CrRh2 (Cmcm) | MACE-MPA-0 (machine-learned potential) | wavenumber of the lowest-lying optical phonon at the Brillouin zone centre (negative if imaginary) 81.90 1/cm
Ti6PtGe2 (titanium platinum germanide) (P-62m) | DFT-PBEsol | wavenumber of the lowest-lying optical phonon at the Brillouin zone centre (negative if imaginary) 109.0 1/cm
PtPd2Au (C2/m) | PET-OMat-S (machine-learned potential) | wavenumber of the lowest-lying optical phonon at the Brillouin zone centre (negative if imaginary) 47.05 1/cm
Zr6Ga2Al intermetallic (P-62m) | DFT-PBEsol | wavenumber of the lowest-lying optical phonon at the Brillouin zone centre (negative if imaginary) 90.23 1/cm
FeAl6Ge2 (iron aluminum germanide) (P-62m) | DFT-PBEsol | wavenumber of the lowest-lying optical phonon at the Brillouin zone centre (negative if imaginary) 95.97 1/cm
Ti4NiAl7 (Immm) | EAM (force field) | wavenumber of the lowest-lying optical phonon at the Brillouin zone centre (negative if imaginary) 87.17 1/cm
Mg2Cd3Se3Te2 (R3m) | DFT-PBEsol | wavenumber of the lowest-lying optical phonon at the Brillouin zone centre (negative if imaginary) 22.01 1/cm
Zn2InSb2 (zinc indium antimonide) (P-3m1) | DFT-PBEsol | wavenumber of the lowest-lying optical phonon at the Brillouin zone centre (negative if imaginary) 38.40 1/cm
Cd4ZnSeTe4 (I-4m2) | Stillinger-Weber (force field) | wavenumber of the lowest-lying optical phonon at the Brillouin zone centre (negative if imaginary) 40.40 1/cm
CuGaSTe (Cc) | DFT-PBEsol | wavenumber of the lowest-lying optical phonon at the Brillouin zone centre (negative if imaginary) 66.43 1/cm
Hf2ZrNbN4 (hafnium zirconium niobium nitride) (P-6m2) | DFT-PBEsol | wavenumber of the lowest-lying optical phonon at the Brillouin zone centre (negative if imaginary) 89.03 1/cm
Sc2AlNbO7 (scandium aluminum niobium oxide) (Cm) | DFT-PBEsol | wavenumber of the lowest-lying optical phonon at the Brillouin zone centre (negative if imaginary) 88.33 1/cm